DFT results

Within DFT-PBEsol, a neutral Zn vacancy (site 2 of 3) in HgZn2S3 (space group Pmm2) (48-atom cell, from the pure elements) is found to have an energy of formation of 3.65 eV.